[DFT-r2SCAN] hexagonal nickel(II) selenide [P63/mmc], (20-23) face: surface energy = 0.69 J/m2
[DFT-r2SCAN] L21 Ru2TiGe, (100) face: surface energy = 2.85 J/m2
[r2SCAN+rVV10] Ge2SbO6 [P42/mnm]: width of the clear window above the lowest plasmon = 0.24 eV, width of the hyperbolic range of photon energy = 0.24 eV, chroma C* = 22, lightness L* = 41, redness a* = 6, yellowness b* = 21
[DFT-r2SCAN] ZrTi2 [P6/mmm], (11-20) surface: surface energy = 1.93 J/m2